Within r2SCAN meta-GGA, Y<sub>Al</sub><sup>0</sup> (5-fold site) in Y<sub>2</sub>PdAuAl<sub>4</sub> intermetallic (space group No. 38) (relative to the pure elements, supercell of 32 atoms) is found to have a formation enthalpy of 1.7 eV. Within r2SCAN meta-GGA, Va<sub>Mo</sub><sup>0</sup> in Zr<sub>2</sub>WMoC<sub>4</sub> (zirconium tungsten molybdenum carbide) (space group No. 10) (relative to the pure elements, supercell of 32 atoms) is found to have a formation enthalpy of 4.3 eV. Within r²SCAN+SOC, Va<sub>Pt</sub><sup>0</sup> (site 4 of 5) in MgHfPt<sub>14</sub> intermetallic (space group No. 123) (relative to the pure elements, supercell of 32 atoms) (remark: doubtful: it includes the strain energy of another functional's geometry) is found to have a formation enthalpy of 1.3 eV. Within vdW-DF2, a neutral Sb interstitial in Ga6PSb5 (space group P3m1) (36-atom cell, from the pure elements) (remark: doubtful: it includes the strain energy of another functional's geometry) is found to have a formation enthalpy of 3.1 eV. Va<sub>Ga</sub><sup>0</sup> in V<sub>6</sub>PtGa intermetallic (space group No. 200) (relative to the pure elements, supercell of 32 atoms) was studied in DFT (PBEsol), where its formation enthalpy equals 3.9 eV. Within DFT (PBEsol), Va<sub>Zr</sub><sup>0</sup> in ZrMnPt<sub>2</sub> intermetallic (space group No. 123) (relative to the pure elements, supercell of 32 atoms) is found to have a formation enthalpy of 3.4 eV. Within r2SCAN meta-GGA, Ag<sub>Al</sub><sup>0</sup> in Ag<sub>5</sub>Al intermetallic (space group No. 123) (silver-rich, 24 atoms/cell) is found to have a formation enthalpy of 0.0 eV. Va<sub>P</sub><sup>0</sup> (site 2 of 4) in GaAl<sub>5</sub>P<sub>6</sub> (gallium aluminum phosphide) (space group No. 146) (relative to the pure elements, supercell of 48 atoms) was studied in HSE06 hybrid DFT, where its formation enthalpy equals 4.8 eV. Sr<sub>Cu</sub><sup>0</sup> in SrCuGe (strontium copper germanide) (space group No. 129) (relative to the pure elements, supercell of 24 atoms) was studied in DFT (PBEsol), where its formation enthalpy equals 1.9 eV. Within DFT-LDA, Va<sub>N</sub><sup>0</sup> (site 1 of 2) in Hf<sub>8</sub>C<sub>2</sub>N<sub>3</sub> (space group No. 12) (relative to the pure elements, supercell of 26 atoms) (remark: doubtful: it includes the strain energy of another functional's geometry) is found to have a formation enthalpy of 4.8 eV. Within DFT (PBEsol), Va<sub>O</sub><sup>0</sup> (4-fold site) in gallium sesquioxide (space group No. 194) (oxygen-rich, 40 atoms/cell) is found to have a formation enthalpy of 4.4 eV. Ag<sub>i</sub><sup>0</sup> in rock-salt indium monoarsenide (space group No. 225) (indium-rich, 32 atoms/cell) was studied in HSE06 hybrid DFT (remark: doubtful: it includes the strain energy of another functional's geometry), where its formation enthalpy equals 0.3 eV. Va<sub>Hf</sub><sup>0</sup> in HfZrC (hafnium zirconium carbide) (space group No. 156) (relative to the pure elements, supercell of 27 atoms) was studied in mBEEF (remark: doubtful: it includes the strain energy of another functional's geometry), where its formation enthalpy equals 4.6 eV. A neutral S vacancy (4-fold site) in V2AuS4 (space group Imm2) (35-atom cell, from the pure elements) was studied in r2SCAN meta-GGA (remark: doubtful), where its formation enthalpy equals 1.9 eV. Within optB88-vdW, a neutral O interstitial in Hf4CuSi (space group P4/mcc) (24-atom cell, from the pure elements) (remark: doubtful: it includes the strain energy of another functional's geometry) is found to have a formation enthalpy of -4.6 eV. Va<sub>Ni</sub><sup>0</sup> in Pd<sub>3</sub>NiSi<sub>4</sub> (palladium nickel silicide) (space group No. 6) (relative to the pure elements, supercell of 32 atoms) was studied in DFT (PBEsol), where its formation enthalpy equals 1.9 eV. Within r2SCAN meta-GGA, Va<sub>Ga</sub><sup>0</sup> (next to 1 As and 3 P) in Ga<sub>3</sub>P<sub>2</sub>As (space group No. 31) (relative to the pure elements, supercell of 24 atoms) is found to have a formation enthalpy of 4.4 eV. Within r2SCAN meta-GGA, Va<sub>O</sub><sup>0</sup> (site 8 of 8) in HfSn<sub>3</sub>O<sub>8</sub> (hafnium tin oxide) (space group No. 8) (relative to the pure elements, supercell of 36 atoms) is found to have a formation enthalpy of 5.2 eV. Va<sub>Be</sub><sup>0</sup> in BeCdSe<sub>2</sub> (beryllium cadmium selenide) (space group No. 115) (relative to the pure elements, supercell of 32 atoms) was studied in rev-vdW-DF2 (remark: doubtful: it includes the strain energy of another functional's geometry), where its formation enthalpy equals 3.0 eV. Va<sub>Co</sub><sup>0</sup> (14-fold site) in Fe<sub>2</sub>Co<sub>3</sub>Pt intermetallic (space group No. 164) (relative to the pure elements, supercell of 36 atoms) was studied in MACE-MPA-0 (machine-learned potential), where its formation enthalpy equals 1.5 eV. In<sub>Se</sub><sup>0</sup> in In<sub>3</sub>SbSe<sub>2</sub> (space group No. 139) (relative to the pure elements, supercell of 30 atoms) was studied in DFT (PBEsol), where its formation enthalpy equals 1.3 eV. Within DFT (PBEsol), Cl<sub>i</sub><sup>0</sup> in CsPbBiCl<sub>6</sub> (cesium lead bismuth chloride) (space group No. 149) (relative to the pure elements, supercell of 27 atoms) is found to have a formation enthalpy of 0.3 eV. Within r²SCAN+rVV10, Mo<sub>W</sub><sup>0</sup> (site 2 of 4) in W<sub>4</sub>MoS<sub>7</sub>Se<sub>3</sub> (space group No. 8) (relative to the pure elements, supercell of 30 atoms) is found to have a formation enthalpy of -0.3 eV. Within DFT-LDA, Va<sub>Zr</sub><sup>0</sup> (next to 2 C and 4 N) in ZrNbCN (space group No. 25) (relative to the pure elements, supercell of 32 atoms) (remark: doubtful: it includes the strain energy of another functional's geometry) is found to have a formation enthalpy of 5.1 eV. Va<sub>Pb</sub><sup>0</sup> in CaPtPb<sub>2</sub>O<sub>6</sub> (calcium platinum lead oxide) (space group No. 65) (relative to the pure elements, supercell of 30 atoms) was studied in r²SCAN+SOC (remark: doubtful: it includes the strain energy of another functional's geometry), where its formation enthalpy equals 5.0 eV. Within r²SCAN+SOC, Va<sub>Au</sub><sup>0</sup> (site 2 of 3) in Sr<sub>2</sub>Au<sub>4</sub>AgSn<sub>3</sub> intermetallic (space group No. 115) (relative to the pure elements, supercell of 30 atoms) (remark: doubtful: it includes the strain energy of another functional's geometry) is found to have a formation enthalpy of 0.7 eV. Va<sub>Bi</sub><sup>0</sup> in Sc<sub>8</sub>Bi<sub>3</sub>AsTe<sub>4</sub> (space group No. 166) (relative to the pure elements, supercell of 32 atoms) was studied in r²SCAN+SOC (remark: doubtful: it includes the strain energy of another functional's geometry), where its formation enthalpy equals 2.9 eV. A neutral S vacancy (site 1 of 2) in VS2N3Br2 (space group P-1) (32-atom cell, from the pure elements) was studied in r²SCAN+D3(BJ) (remark: doubtful), where its formation enthalpy equals -0.3 eV. Pb<sub>Sn</sub><sup>0</sup> (site 1 of 2) in lead metastannate (space group No. 15) (relative to the pure elements, supercell of 40 atoms) was studied in DFT (PBEsol), where its formation enthalpy equals 2.7 eV. Va<sub>Cu</sub><sup>0</sup> (next to 10 Zn) in MgCu<sub>3</sub>Zn<sub>9</sub> intermetallic (space group No. 2) (relative to the pure elements, supercell of 26 atoms) was studied in DFT-LDA (remark: doubtful: it includes the strain energy of another functional's geometry), where its formation enthalpy equals 1.5 eV. Within DFT (PBEsol), a neutral He interstitial in ZrWGe (space group Pnma) (24-atom cell, from the pure elements) is found to have a formation enthalpy of 4.1 eV. Within DFT (PBEsol), Zr<sub>Pb</sub><sup>0</sup> in Zr<sub>2</sub>PbO<sub>2</sub> (zirconium lead oxide) (space group No. 139) (relative to the pure elements, supercell of 25 atoms) is found to have a formation enthalpy of 1.4 eV.